Calculated properties

formula	case	method	remark	core-level O 1s binding energy (from the vacuum level of the adsorbate-free surface, calibrated to one measured line) [eV]	core-level O 1s binding-energy shift (relative to the substrate's own line) [eV]
α-cristobalite SiO2(101) with 4.9 single silanols per nm²	surface O atom (bonded to H, and to Ge of the adsorbate; accepting an H bond from O, donating an H bond to O; 0.6 Å above the adsorbate-free surface's top heavy atom) beside reacted GeH2 (turned into GeH3O (with OH from the slab, on Si)), coverage 0.61 per nm²	PBEsol ΔSCF on r²SCAN+rVV10 geometries	its lab check passed, but had no case like this; other products may be lower	537.60	-0.34